First-principles data

Calculations on a pair made of a Hf monovacancy and a S substitutional on O in monoclinic hafnia in #14 (charge -1, spin 1/2, on the O site with 3 Hf at a mean 2.08 Å, about C1 symmetry, nucleus: Hf with 7 O at 1.98 to 2.24 Å, 3.82 Å from the atom with the most spin) with DD-PBE0 on HSE06 geometries (remark: this charge is never the stable one) yield a net spin on the atom (in its Voronoi cell) of 0.008 electrons.
Calculations on a pair made of a vanadium substitutional on Si and a S substitutional on C in 4H-silicon carbide (4H polytype, charge 0, spin 3/2, on the quasi-cubic site of C and the quasi-cubic site of Si, about Cs symmetry, nucleus: C with 3 Si at 1.81 to 1.83 Å and 1 V at 2.02 Å, 2.02 Å from the atom with the most spin) with r2SCAN on HSE06 geometries yield a net spin on the atom (in its Voronoi cell) of 0.028 electrons.
Calculations on Fe on Hf's site in HfZrO4 in Pc (polar orthorhombic phase, Hf and Zr in alternate (001) planes, charge +1, spin 5/2, about C1 symmetry, nucleus: Zr with 7 O at 2.03 to 2.25 Å, 3.31 Å from the atom with the most spin) with HSE06 (remark: a lower, rearranged state exists) yield a net spin on the atom (in its Voronoi cell) of 0.003 electrons, a net s spin on the atom (in its PAW sphere) of 0.002 electrons, a net p spin on the atom (in its PAW sphere) of 0.001 electrons and a net d spin on the atom (in its PAW sphere) of 0.001 electrons.